Calculated properties

We ran r2SCAN+rVV10 on the nickel(111)/zinc gallate (001) interface (remark: this method failed a lab check: a work of adhesion's change between two substrates) and found that its work of separation (WoS) is 1.50 J/m2, its adhesion energy Wad (capped at twice the metal's surface energy) is 1.50 J/m2 and its Young–Dupré contact angle is 113 deg.
When Ba4As2O(001) [I4/mmm]/sodium nitrate (10-14) [R-3c] is calculated with r2SCAN+rVV10, the work of interfacial separation is 0.441 J/m2, the minimum distance across the interface d_min is 2.75 Å and the interface dipole is -0.581 eV.
We ran r2SCAN+rVV10 with HSE06 band edges on the PZT 50/50 (110) [I4mm] [perovskite (100)]/InGaP2(100) [P-4m2] [zincblende (110)] interface, lattice match 3 and found that its VBO (Pb2ZrTiO6 − InGaP2) is -1.94 eV.
When Co5Rh4 (I4/mmm) is calculated with DFT-r2SCAN, the K0 is 218 GPa.
When Fm-3m Ag(111) on P-3c1 Mg4Ta2O9(0001) is calculated with r2SCAN+rVV10, the minimum distance across the interface d_min is 2.78 Å and the interface dipole is 1.23 eV.
When the gallium antimonide/In0.5625Ga0.4375As0.875Sb0.125 interface, (001) orientation, at the in-plane lattice constant of GaSb is calculated with HSE06 with spin–orbit coupling, the CBO (In0.5625Ga0.4375As0.875Sb0.125 − GaSb) is -0.797 eV, the VBO (GaSb − In0.5625Ga0.4375As0.875Sb0.125) is 0.317 eV, the theoretical band gap Eg of GaSb is 0.589 eV and the theoretical band gap Eg of In0.5625Ga0.4375As0.875Sb0.125 is 0.110 eV.
We ran r2SCAN+rVV10 on monolayer MoS2 on Co(10-10) and found that its unrelaxed interfacial cleavage energy is 1.38 J/m2, its interlayer distance is 1.94 Å, its contact work function is 4.82 eV and its sheet-induced vacuum level shift is 0.0569 eV.
When dinickel silicide (001) [Pnma]/Mg2PN3(100) [Cmc21] is calculated with r2SCAN+rVV10, the minimum distance across the interface d_min is 1.86 Å and the interface dipole is 2.26 eV.
When barium orthovanadate (0001) [R-3m]/gallium nitride (11-20) [P63mc] is calculated with r2SCAN+rVV10, the work of interfacial separation is 0.678 J/m2, the minimum distance across the interface d_min is 2.01 Å and the interface dipole is -3.20 eV.
We ran r2SCAN+rVV10 with HSE06 band edges on the calcium carbonate (10-14) [R-3c]/potassium peroxide (111) [Cmce] interface and found that its VBO (CaCO3 − KO) is -2.75 eV and its CBO (CaCO3 − KO) is 0.149 eV.
We ran r2SCAN+rVV10 on a vertical ZrSeS/MoTeS heterostructure of monolayers and found that its interfacial binding energy (Eb) is 15.5 meV/Å², its interlayer distance is 3.30 Å and its interface dipole is 0.00116 eV.
When the (0001) surface of Sc5Ge3 (P63/mcm) is calculated with DFT-r2SCAN, the surface energy γ is 1.36 J/m2.